r2SCAN-D4//PBE0-D3(BJ) gives the gas-phase reaction ZnH(OtBu) → ZnH + OtBu (remark: not checked against measurements) an enthalpy of bond dissociation at 298 K of 356.3 kJ/mol.
ωB97M(2)//PBE0-D3(BJ) gives the gas-phase reaction ZnCl(NH2) → Zn(NH2) + Cl an enthalpy of bond dissociation at 298 K of 448.2 kJ/mol.
ωB97M-V//PBE0-D3(BJ) predicts that the gas-phase reaction InHEt2 → InHEt + Et (remark: not checked against measurements) has an enthalpy of bond dissociation at 298 K of 244.9 kJ/mol, a reaction Gibbs energy, Δ_rG, at T = 298 K and p = 1 bar of 190 kJ/mol, a reaction Gibbs energy, Δ_rG, at T = 500 K and p = 1 bar of 151 kJ/mol and a reaction Gibbs energy, Δ_rG, at T = 700 K and p = 1 bar of 112 kJ/mol.
r2SCAN-D4//PBE0-D3(BJ) gives the gas-phase reaction Mg(EtCp)2 → Mg(EtCp) + EtCp (remark: not checked against measurements) an enthalpy of bond dissociation at 298 K of 314.1 kJ/mol.
ωB97M-V//PBE0-D3(BJ) gives the gas-phase reaction SbCl2(NEtMe) → SbCl2 + NEtMe (remark: not checked against measurements) an enthalpy of bond dissociation at 298 K of 230.4 kJ/mol, a reaction Gibbs energy, Δ_rG, at T = 298 K and p = 1 bar of 174 kJ/mol, a reaction Gibbs energy, Δ_rG, at T = 500 K and p = 1 bar of 135 kJ/mol and a reaction Gibbs energy, Δ_rG, at T = 700 K and p = 1 bar of 97 kJ/mol.
ωB97M(2)//PBE0-D3(BJ) gives the gas-phase reaction SiMe3(acac) → SiMe3 + acac (acac: acetylacetonato) (remark: not checked against measurements) an enthalpy of bond dissociation at 298 K of 413.2 kJ/mol.
ωB97M-V//PBE0-D3(BJ) predicts that the gas-phase reaction MoCl4(thf)2 → MoCl3(thf)2 + Cl (thf: tetrahydrofuran) has an enthalpy of bond dissociation at 298 K of 276.7 kJ/mol, a reaction Gibbs energy, Δ_rG, at T = 298 K and p = 1 bar of 230 kJ/mol, a reaction Gibbs energy, Δ_rG, at T = 500 K and p = 1 bar of 199 kJ/mol and a reaction Gibbs energy, Δ_rG, at T = 700 K and p = 1 bar of 169 kJ/mol.
PBE0-D3(BJ) predicts that the gas-phase reaction SnH2Me2 → SnHMe2 + H has an enthalpy of bond dissociation at 298 K of 307.9 kJ/mol and an entropy change of the reaction at 298 K and 1 bar of 123 J/(mol K).
ωB97M(2)//PBE0-D3(BJ) predicts that the gas-phase reaction In(dmamp)3 → In(dmamp)2 + dmamp (dmamp: 1-dimethylamino-2-methyl-2-propoxo) (remark: not checked against measurements) has an enthalpy of bond dissociation at 298 K of 365.2 kJ/mol.
ωB97M(2)//PBE0-D3(BJ) predicts that the gas-phase reaction Al(NH2)3 → Al(NH2)2 + NH2 (remark: not checked against measurements; a structure keeps a stray imaginary mode) has an enthalpy of bond dissociation at 298 K of 449.4 kJ/mol.
PBE0-D3(BJ) gives the gas-phase reaction GaMe2(NMe2) → GaMe2 + NMe2 (remark: not checked against measurements) an enthalpy of bond dissociation at 298 K of 320.5 kJ/mol and an entropy change of the reaction at 298 K and 1 bar of 191 J/(mol K).
r2SCAN-D4//PBE0-D3(BJ) predicts that the gas-phase reaction AlMe3(C2H4) → AlMe3 + C2H4 (remark: this method missed its lab check; a ligand is only loosely held) has an enthalpy of bond dissociation at 298 K of 34.7 kJ/mol.
CCSD(T)//PBE0-D3(BJ) predicts that the gas-phase reaction SnMe3(acac) → SnMe2(acac) + Me (acac: acetylacetonato) has an enthalpy of bond dissociation at 298 K of 281.4 kJ/mol.
ωB97M(2)//PBE0-D3(BJ) predicts that the gas-phase reaction Bi(SH)3 → Bi(SH)2 + SH (remark: not checked against measurements) has an enthalpy of bond dissociation at 298 K of 225.8 kJ/mol.
ωB97M-V//PBE0-D3(BJ) in PySCF gives the gas-phase reaction InEtCl2 → InEtCl + Cl (remark: not checked against measurements) an enthalpy of bond dissociation at 298 K of 382.4 kJ/mol.
ωB97M-V//PBE0-D3(BJ) predicts that the gas-phase reaction CoEt(CO)4 → Co(CO)4 + Et (remark: unsure, as CCSD(T) disagrees) has an enthalpy of bond dissociation at 298 K of 146.9 kJ/mol, a reaction Gibbs energy, Δ_rG, at T = 298 K and p = 1 bar of 87 kJ/mol, a reaction Gibbs energy, Δ_rG, at T = 500 K and p = 1 bar of 46 kJ/mol and a reaction Gibbs energy, Δ_rG, at T = 700 K and p = 1 bar of 6 kJ/mol.
PBE0-D3(BJ) predicts that the gas-phase reaction Ga(allyl) → Ga + allyl (remark: not checked against measurements) has an enthalpy of bond dissociation at 298 K of 218.0 kJ/mol and an entropy change of the reaction at 298 K and 1 bar of 119 J/(mol K).
r2SCAN-D4//PBE0-D3(BJ) predicts that the gas-phase reaction Ti(vinyl)4 → Ti(vinyl)3 + vinyl (remark: not checked against measurements) has an enthalpy of bond dissociation at 298 K of 244.5 kJ/mol.
ωB97M-V//PBE0-D3(BJ) gives the gas-phase reaction AsMe2F → AsMe2 + F an enthalpy of bond dissociation at 298 K of 453.3 kJ/mol, a reaction Gibbs energy, Δ_rG, at T = 298 K and p = 1 bar of 413 kJ/mol, a reaction Gibbs energy, Δ_rG, at T = 500 K and p = 1 bar of 385 kJ/mol and a reaction Gibbs energy, Δ_rG, at T = 700 K and p = 1 bar of 358 kJ/mol.
ωB97M(2)//PBE0-D3(BJ) gives the gas-phase reaction SnH(NMe2)3 → SnH(NMe2)2 + NMe2 (remark: not checked against measurements) an enthalpy of bond dissociation at 298 K of 255.9 kJ/mol.
ωB97M(2)//PBE0-D3(BJ) gives the gas-phase reaction AlEt3(SMe2) → AlEt3 + Me2S (remark: this method missed its lab check) an enthalpy of bond dissociation at 298 K of 72.7 kJ/mol.
CCSD(T)//PBE0-D3(BJ) gives the gas-phase reaction ZnEtCl → ZnCl + Et (remark: the same calculation in ωB97M-V missed its lab check) an enthalpy of bond dissociation at 298 K of 305.7 kJ/mol.
ωB97M(2)//PBE0-D3(BJ) predicts that the gas-phase reaction Zr(SH)4 → Zr(SH)3 + SH (remark: not checked against measurements) has an enthalpy of bond dissociation at 298 K of 372.9 kJ/mol.
r2SCAN-D4//PBE0-D3(BJ) gives the gas-phase reaction Ga(OH)3 → Ga(OH)2 + OH (remark: not checked against measurements) an enthalpy of bond dissociation at 298 K of 405.2 kJ/mol.
PBE0-D3(BJ) predicts that the gas-phase reaction Ag(allyl) → Ag + allyl (remark: not checked against measurements) has an enthalpy of bond dissociation at 298 K of 114.2 kJ/mol and an entropy change of the reaction at 298 K and 1 bar of 109 J/(mol K).
CCSD(T)//PBE0-D3(BJ) predicts that the gas-phase reaction TaF4(SMe) → TaF4 + SMe (remark: not checked against measurements) has an enthalpy of bond dissociation at 298 K of 315.4 kJ/mol.
PBE0-D3(BJ) gives the gas-phase reaction GaBr3(PH3) → GaBr3 + PH3 (remark: this method missed its lab check) an enthalpy of bond dissociation at 298 K of 67.8 kJ/mol and an entropy change of the reaction at 298 K and 1 bar of 138 J/(mol K).
ωB97M-V//PBE0-D3(BJ) predicts that the gas-phase reaction Rh(MeCp)(CO)2 → Rh(CO)2 + MeCp (remark: not checked against measurements; unsure, as CCSD(T) disagrees) has an enthalpy of bond dissociation at 298 K of 360.8 kJ/mol, a reaction Gibbs energy, Δ_rG, at T = 298 K and p = 1 bar of 298 kJ/mol, a reaction Gibbs energy, Δ_rG, at T = 500 K and p = 1 bar of 255 kJ/mol and a reaction Gibbs energy, Δ_rG, at T = 700 K and p = 1 bar of 211 kJ/mol.
r2SCAN-D4//PBE0-D3(BJ) gives the gas-phase reaction GeMe3(OiPr) → GeMe3 + OiPr (remark: not checked against measurements) an enthalpy of bond dissociation at 298 K of 371.2 kJ/mol.
ωB97M(2)//PBE0-D3(BJ) predicts that the gas-phase reaction V(nPr)Cl3 → VCl3 + nPr has an enthalpy of bond dissociation at 298 K of 191.8 kJ/mol.
PBE0-D3(BJ) gives the gas-phase reaction PH2(NEt2) → PH2 + NEt2 (remark: not checked against measurements) an enthalpy of bond dissociation at 298 K of 259.1 kJ/mol and an entropy change of the reaction at 298 K and 1 bar of 173 J/(mol K).
ωB97M(2)//PBE0-D3(BJ) gives the gas-phase reaction Co(MeCp)(cod) → Co(cod) + MeCp (cod: 1,5-cyclooctadiene) (remark: not checked against measurements; far from the other functionals) an enthalpy of bond dissociation at 298 K of 522.4 kJ/mol.